HSEsol gives the (001) surface plane of orthorhombic NiScMg in Cmcm (film thickness 5.7 Å) a density of states within about 0.2 eV of the Fermi level of 0.609 states/eV per atom.
DFT (PBEsol) gives the (110) surface plane of tetragonal Zr3Hf2C2N3 in I4/mmm (film thickness 9.2 Å) a density of states within about 0.2 eV of the Fermi level of 0.209 states/eV per atom.
r²SCAN+SOC predicts that the (110) surface plane of tetragonal Zr4HfC4N in I4/mmm (film thickness 9.3 Å) has a density of states within about 0.2 eV of the Fermi level of 0.157 states/eV per atom.
DFT (PBEsol) predicts that the (001) surface of MoAl4 in I4/m (10.5 Å film) has a density of states within about 0.2 eV of the Fermi level of 0.496 states/eV per atom.
r2SCAN meta-GGA gives a film with its surfaces parallel to the (010) planes of Sn3Pd2RhYLa2 (~13 Å thick ({10-10} of the parent hexagonal lattice), outermost La replaced by Lu) a density of states within about 0.2 eV of the Fermi level of 0.527 states/eV per atom.
r²SCAN-L predicts that the (010) surface plane of monoclinic Sc6Se5S in C2/m (film thickness 17.1 Å) has a density of states within about 0.2 eV of the Fermi level of 0.319 states/eV per atom.
DFT-LDA predicts that the (001) surface plane of orthorhombic In2PdSc in Cmcm (film thickness 3.6 Å) has a density of states within about 0.2 eV of the Fermi level of 1.410 states/eV per atom.
DFT (PBEsol) predicts that the (001) surface of TiRh2 in Pnma (15.6 Å film) has a density of states within about 0.2 eV of the Fermi level of 0.680 states/eV per atom.
HSE06 hybrid DFT gives the (100) surface plane of monoclinic InNiCoSb in P21 (film thickness 19.4 Å) a density of states within about 0.2 eV of the Fermi level of 0.357 states/eV per atom.
r2SCAN meta-GGA gives the (10-10) surface of Nb2NiAl3 in P63/mmc (13.3 Å film) a density of states within about 0.2 eV of the Fermi level of 0.507 states/eV per atom.
r2SCAN meta-GGA predicts that the (001) surface plane of monoclinic Al5Ni2 in C2/c (film thickness 13.2 Å) has a density of states within about 0.2 eV of the Fermi level of 0.385 states/eV per atom.
DFT-LDA gives a two-dimensional (2D) nanosheet of trigonal SnGeTe3 in P-31m (1-layer slab) (remark: doubtful) a density of states within about 0.2 eV of the Fermi level of 0.437 states/eV per atom.
HSE06 hybrid DFT gives the (110) surface plane of tetragonal ZnZr4Mg in P4/mmm (film thickness 4.4 Å) a density of states within about 0.2 eV of the Fermi level of 1.057 states/eV per atom.
HISS gives the (010) surface plane of orthorhombic Mo3W2Nb in Cmmm (film thickness 9.5 Å) a density of states within about 0.2 eV of the Fermi level of 1.002 states/eV per atom.
r2SCAN meta-GGA predicts that the (100) surface plane of tetragonal Zn3Ni4Ge in I4/mmm (film thickness 3.8 Å) (remark: doubtful) has a density of states within about 0.2 eV of the Fermi level of 0.600 states/eV per atom.
DFT (PBEsol) gives the (100) surface plane of tetragonal Pt4Si in P4/nmm (film thickness 3.9 Å) (remark: doubtful) a density of states within about 0.2 eV of the Fermi level of 0.814 states/eV per atom.
r2SCAN meta-GGA gives rhombohedral NbCrCN in R3m a density of states within about 0.2 eV of the Fermi level of 0.184 states/eV per atom, a mean Fermi velocity of 5.675 10⁵ m/s, a spin polarisation near the Fermi level of -87.19 %, a shear modulus (Hill average) of 168.7 GPa, a Young's modulus (Hill average) of 419.0 GPa and an elastic constant C11 of 545.9 GPa.
HSEsol gives the (10-10) surface plane of hexagonal Fe3RuY2 in P63/mmc (film thickness 13.1 Å) a density of states within about 0.2 eV of the Fermi level of 0.457 states/eV per atom, a spin polarisation near the Fermi level of -23.39 % and a largest spin moment on one atom of 3.143 μB.
DFT (PBEsol) gives NbCrN in P4/nmm a density of states within about 0.2 eV of the Fermi level of 0.387 states/eV per atom.
r²SCAN+rVV10 predicts that rhombohedral CoIr2Ti4 in R-3m has a density of states within about 0.2 eV of the Fermi level of 0.672 states/eV per atom, a spin polarisation near the Fermi level of 31.64 % and a largest spin moment on one atom of 1.441 μB.
DFT (PBEsol) gives the (11-20) surface plane of trigonal ZrHfSbAs in P-3m1 (film thickness 7.7 Å) a density of states within about 0.2 eV of the Fermi level of 0.678 states/eV per atom.
r²SCAN+D3(BJ) gives the (001) surface plane of monoclinic ZrCu2Te3 in C2/m (film thickness 21.4 Å) a density of states within about 0.2 eV of the Fermi level of 0.065 states/eV per atom.
DFT (PBEsol) predicts that a film with its surfaces parallel to the (010) planes of SnCuAuAg (with a thickness of about 9 Å, orientation given in the ordered crystal's own axes) has a density of states within about 0.2 eV of the Fermi level of 0.320 states/eV per atom.
HSE06 hybrid DFT predicts that the (110) surface plane of tetragonal Ni2PdCo3 in P4/mmm (film thickness 7.1 Å) (remark: doubtful: the cells may be in different spin or electronic states, so their differences needn't come from the stated change) has a density of states within about 0.2 eV of the Fermi level of 0.193 states/eV per atom and a largest spin moment on one atom of 2.416 μB.